formula	space group	theory	atomic volume at 300 K with phonon contributions (PBEsol) [Å³ per atom]
Ti6PdAu	Pm-3	PBEsol, at 300 K with vibrations	15.95